formula	symmetry	theory	enthalpy of formation [eV per atom]	experimental value
ZrLaSe3	Cmcm	r2SCAN+rVV10	-1.95	-
BiTlO2	C2/c	r2SCAN+rVV10	-1.08	-
WBaO4	I41/amd	DFT (r2SCAN)	-2.83	WBaO4 (I41/a): formation enthalpy -407.7 kcal/mol (298 K)
CoTa2B2	P4/mbm	DFT (r2SCAN)	-0.70	-
CsO2	C2/m	DFT (r2SCAN)	-0.96	CsO2 (I4/mmm): formation enthalpy -286.2 kJ/mol, or -0.9888 eV/atom (single crystal, 298 K)
CuAsO2	C2	DFT (r2SCAN)	-0.92	-
Sc2Ti2CBi2	I4/mmm	DFT (r2SCAN)	-0.72	-
Tc3Ir	P63/mmc	DFT (r2SCAN)	-0.25	-
YScMg2	P4/mmm	DFT (r2SCAN)	-0.06	-
RuNi4Nb	F-43m	DFT (r2SCAN)	-0.16	-
Fe3Al5	P4/mmm	DFT (r2SCAN)	-0.22	-
YKCs2F6	Fm-3m	DFT (r2SCAN)	-3.60	-
RhNi2Co	Ama2	DFT (r2SCAN)	-0.01	-
Sn2RhLa5	Pbam	DFT (r2SCAN)	-0.81	-
FeMoSb	F-43m	DFT (r2SCAN)	0.23	-
Ce2SrN3	P63/mmc	DFT (r2SCAN)	-1.49	-
Ir3InB	Pm-3m	DFT (r2SCAN)	-0.13	-
La2RuPt3Ge4	P-4m2	DFT (r2SCAN)	-0.98	-
Au6MgCa3Ge4	Imm2	DFT (r2SCAN)	-0.60	-
Al2Pt4Ni3	C2/m	DFT (r2SCAN)	-0.57	-
Sn2OF2	P21/m	r2SCAN+rVV10	-1.99	-
HfTaZn4	F-43m	DFT (r2SCAN)	-0.19	-
Y4GeSeS2	P2/m	DFT (r2SCAN)	-1.97	-
CePbTl2S4	P2/m	r2SCAN+rVV10	-1.11	-
NiBaSi2	R-3m	DFT (r2SCAN)	-0.53	-
C12H12N2O2S2Zn	Fdd2	r2SCAN+rVV10	-0.19	-
Zn3PtHf4	Pmm2	DFT (r2SCAN)	-0.44	-
MoW2TaB4	Pmm2	DFT (r2SCAN)	-0.54	-
CuRh2Ti	P4/mmm	DFT (r2SCAN)	-0.58	-
Au4Pd5Mg4	I4/m	DFT (r2SCAN)	-0.53	-
CrZnBiO5	P21/c	r2SCAN+U	-1.64	-
WNiIr2	Pmmm	DFT (r2SCAN)	-0.20	-